r²SCAN gives Ac2HfP2N6 (No. 166) an electron effective mass for density of states calculations of 1.3 m₀, an effective density of states for electrons at T = 300 K of 3.6e+19 cm⁻³, an energy separation to the next conduction band of 0.00 eV, a mh* of 0.72 m₀, a density-of-states mass md* for holes of 0.83 m₀ and a hole effective density of states (Nv) at 300 K of 1.9e+19 cm⁻³.
r²SCAN gives V2MoIn (No. 123) a reflectivity for light of wavelength 450 nm of 56 %, a reflectivity for light of wavelength 550 nm of 57 %, a reflectivity for light of wavelength 633 nm of 56 % and a reflectivity for light of wavelength 650 nm of 56 %.
r2SCAN+rVV10 shifted to the HSE06 gap gives C6H14O2S2 (P-1) a refractive index extrapolated to infinite wavelength of 1.66, a high-frequency relative permittivity of 2.77, a n(589 nm) of 1.68, a birefringence in the long-wavelength limit of 0.109, a 589 nm birefringence of 0.117 and an Abbe no. of 50.
r²SCAN gives PaTcSiH2 (Cmcm) a ρ × λ (worst axis) of 34.1 ×10⁻¹⁶ Ω m².
r²SCAN gives ZrAgZn2 (No. 123) an E_form of -0.18 eV atom⁻¹.
r²SCAN gives Mg2Ni3In2 (No. 166) an orbital-resolved DOS at EF for Ni 3d (eV⁻¹ per Ni atom) of 0.39, an orbital-resolved DOS at EF for In 5s (eV⁻¹ per In atom) of 0.043 and an orbital-resolved DOS at EF for In 5p (eV⁻¹ per In atom) of 0.32.
r2SCAN+rVV10 gives C6H12O2N2 (No. 2) an electron effective mass for density of states calculations of 1.7 m₀, an effective density of states for electrons at T = 300 K of 5.6e+19 cm⁻³, an energy separation to the next conduction band of 0.68 eV, a mh* of 5.3 m₀, a density-of-states mass md* for holes of 6.3 m₀ and a hole effective density of states (Nv) at 300 K of 4e+20 cm⁻³.
r²SCAN predicts that Hf2Pd9In (No. 123) has an imaginary part of the dielectric constant due to interband transitions at 3 eV of 18 and an imaginary part of the dielectric constant due to interband transitions at 5 eV of 7.6.
r2SCAN+rVV10 predicts that Tl2In2SnCl6 (No. 12) has a calculated Eg^dir of 2.12 eV and a calculated Eg (with SOC) of 2.05 eV.
r²SCAN predicts that Ag2Mn2GeS6 (No. 12) has a highest spin moment in any atom-centred sphere of 3.66 μ_B.
r²SCAN gives ordered PdIn0.25Ga0.75 (No. 146) an average Bader volume per Pd atom of 17.5 Å3, an average Bader volume per In atom of 15.4 Å3 and an average Bader volume per Ga atom of 13.1 Å3.
r²SCAN predicts that PtAu2 (No. 139) has an average volume per atom of 16.7 Å^3/atom.
r2SCAN+U predicts that alpha-BaV2(P2O7)2 has an E_form of -2.71 eV atom⁻¹.
r²SCAN gives MnCuAu2 (No. 139) a Mn 3d orbital occupancy per atom of 5.5, a manganese 3d band centre (filled states only, Fermi level at zero) of -3.52 eV, a Cu 3d orbital occupancy per atom of 9.8, a copper 3d band centre (filled states only, Fermi level at zero) of -2.61 eV, an Au 5d orbital occupancy per atom of 9.7 and a gold 5d band centre (filled states only, Fermi level at zero) of -5.05 eV.
r²SCAN predicts that Ba5ZnIn2 (No. 55) has a DOS(EF) of 0.56 per eV per atom.
r²SCAN gives CaLaMgZn (No. 99) a La quadrupolar coupling magnitude of 23.3 MHz, a La NQR frequency ν_NQR (highest line) of 5.00 MHz, a Vzz(Mg) of -0.32 ×10²¹ V/m², a Mg-site field-gradient asymmetry parameter of 0.00, a Mg quadrupolar coupling magnitude of 1.55 MHz and a Mg NQR frequency ν_NQR (highest line) of 0.466 MHz.
r2SCAN+rVV10 predicts that TlBiZn2Cl8 (R-3) has a Zn–Cl nearest-neighbor distance of 2.18 Å, a Bi–Cl nearest-neighbor distance of 2.72 Å and a Tl–Cl nearest-neighbor distance of 3.56 Å.
r²SCAN gives La3Zn3In2 (Cmcm) a lightness in the CIE L*a*b* color space of 80, a CIELAB red-green coordinate a* of 0.00, a b* (CIELAB color) of 1 and a CIELAB chroma C* of 1.
r²SCAN predicts that Ba2Pt6ZnGe (No. 12) has an imaginary part of the dielectric constant due to interband transitions at 0.5 eV of 40, an imaginary part of the dielectric constant due to interband transitions at 0.75 eV of 33, an imaginary part of the dielectric constant due to interband transitions at 1 eV of 21, an imaginary part of the dielectric constant due to interband transitions at 1.25 eV of 19, an imaginary part of the dielectric constant due to interband transitions at 1.5 eV of 20 and an imaginary part of the dielectric constant due to interband transitions at 2 eV of 21.
r2SCAN+U predicts that CsKPuF6 (No. 163) has a calculated Eg^dir of 2.27 eV and a calculated Eg (with SOC) of 2.06 eV.
r2SCAN+rVV10 gives C12H14O5S (No. 2) a calculated energy gap of 4.81 eV.
HSE06 gives MnInF5 (Immm) a calculated energy gap of 4.07 eV.
r2SCAN+rVV10 predicts that Cs3Zr2Cl9 (No. 194) has an average Bader volume per Cs atom of 36.4 Å3, an average Bader volume per Zr atom of 13.2 Å3 and an average Bader volume per Cl atom of 31.3 Å3.
r²SCAN predicts that MgPdAgGe (F-43m) has an E_form of -0.27 eV atom⁻¹.